C (Fd-3m), Mg on C's site next to a vacancy of C, charge -3, spin 1/2, about Ci symmetry, nucleus: C with 3 C at 1.49 to 1.51 Å and 1 Mg at 2.07 Å, with the most spin, mean of 2 alike; PBEsol on HSE06 geometries (remark: not a gapped ground state in this method); A_iso(¹³C): 53.0 MHz; ¹³C anisotropic hyperfine parameter b (A∥ = a + 2b): 17.2 MHz; net spin within the atom's Voronoi cell: 0.154 electrons
4H-silicon carbide, complex of a silicon antisite on the carbon site and a fluorine atom occupying a carbon lattice site, 4H polytype, charge 0, spin 1/2, on the quasi-cubic site of C and the quasi-cubic site of C, about C1 symmetry, nucleus: C with 4 Si at 1.86 to 1.89 Å, 4.98 Å from the atom with the most spin; DD-PBE0 on HSE06 geometries; A_iso(¹³C): 25.6 MHz; ¹³C anisotropic hyperfine parameter b (A∥ = a + 2b): 1.97 MHz; net spin within the atom's Voronoi cell: 0.022 electrons
α-alumina, complex of a zinc atom occupying an aluminum lattice site and a carbon atom occupying an oxygen lattice site, charge -1, spin 1, about C1 symmetry, nucleus: C with 3 Al at 1.91 to 2.07 Å and 1 Zn at 2.14 Å, part of the defect and with the most spin; PBEsol on HSE06 geometries; A_iso(¹³C): 29.5 MHz; ¹³C anisotropic hyperfine parameter b (A∥ = a + 2b): -31.3 MHz; net spin within the atom's Voronoi cell: 1.317 electrons
boron nitride (F-43m), complex of a carbon atom occupying a nitrogen lattice site and a carbon atom occupying a nitrogen lattice site, charge -1, spin 1/2, about C2v symmetry, nucleus: C with 4 B at 1.56 to 1.62 Å, part of the defect and with the most spin, mean of 2 alike; PBEsol on HSE06 geometries; A_iso(¹³C): 24.8 MHz; ¹³C anisotropic hyperfine parameter b (A∥ = a + 2b): 26.7 MHz; net spin within the atom's Voronoi cell: 0.221 electrons